## AsSbSTe₂, isolated sheet, -1.5% biaxial strain in its plane
AM05 results
hole effective mass (harmonic mean over directions): 0.204 m_0

## Ga₂Pt₄FeRe [R-3m]
DFT-PBEsol results
remark: doubtful
density ρ: 16.53 g cm⁻³
average nearest-neighbor distance: 2.559 Å
a: 4.311 Å
unit cell dimension c: 21.75 Å
average distance from the Fe site to its 8 nearest neighbors: 2.581 Å

## In₆P₅As [P3m1]
r²SCAN+D3(BJ) results
calculated VBM–CBM gap: 0.6 eV

## ordered InTe₀.₅Se₀.₅, isolated sheet, +2% biaxial strain in its plane
rSCAN results
remark: doubtful
valence band maximum below the vacuum level: 5.7 eV

## NbMoN2 [P-6m2], at 7.5 GPa
DFT-r2SCAN results
density of states within about 0.2 eV of the Fermi energy: 0.371 states/eV per atom

## Co₃V₃Li₄O₁₂ [F222]
PBE+U results
E_f: -2.0 eV atom⁻¹

## sodium ferrite [C2/m]
vdW-DF results
largest atomic spin magnetic moment: 3.865 μB
experiment: NaFeO2 (β, Pna21): ordered moment 4.2 μB (for Fe, 290 K)

## Fe₃SO₆ [R3]
PBE+U results
average volume per atom: 12 A^3/atom

## ordered HfS₁.₂₅Se₀.₇₅ [P3m1]
DFT (LDA) results
remark: doubtful: the gap is so narrow that the bands may be crossed or inverted
calculated Eg (direct): 0.946 eV

## CdCl2 [P42/nmc]
PBE+D3(BJ) results
density ρ: 4.036 g cm⁻³
average nearest-neighbor distance: 2.518 Å
a: 4.414 Å
unit cell dimension c: 7.740 Å
average distance from the Cd site to its 4 nearest neighbors: 2.518 Å
experiment: CdCl2 (rhombohedral, R-3m): density 4.08 g/cm³ (298 K)

## Ti₂PbBaO₆ [P4/mmm], +2% biaxial strain in the (110) plane
DFT-PBE results
energy relative to the unstrained structure: 10.15 meV per atom
average in-plane stress (σxx + σyy)/2 (tensile > 0): 6.253 GPa

## NiPdCoFe₃ [P4mm]
DFT-PBEsol results
magnetic moment per atom: 1.9 μB/atom